HSE06 on r²SCAN geometries gives an O atom (neighbours In at 2.03 Å (which has 5 O), In at 2.04 Å (5 O), In at 2.36 Å (6 O); 3.99 Å from the defect) at an O vacancy (charge 0; the missing O was bonded to 1 In, 1 Ga and 2 Zn; nearest metals In at 1.6 Å, Zn at 1.8 Å, Ga at 2.3 Å, Zn at 2.8 Å and Ga at 3.4 Å) in melt-quenched amorphous InGaZnO4 (quench rate 270 K/ps) (remark: such values missed their lab check; a learned potential made the glass) a ¹⁷O quadrupolar coupling constant C_Q of 4.15 MHz and an EFG tensor asymmetry of 0.41.